Ga3 Zn2 (C2/m) by r2SCAN meta-GGA → states at the Fermi level per eV per atom of its element (Zn 3d) 0.011, states at the Fermi level per eV per atom of its element (Ga 4s) 0.13, states at the Fermi level per eV per atom of its element (Ga 4p) 0.28
Ba1 In9 Pd2 (P6/mmm) by r2SCAN meta-GGA → plasma frequency 4.00 eV, rms Fermi velocity 6.47 ×10⁵ m/s, resistivity times mean free path 21.3 ×10⁻¹⁶ Ω m², lowest plasma frequency 3.93 eV, highest plasma frequency 4.12 eV, resistivity times mean free path along best axis 18.9 ×10⁻¹⁶ Ω m²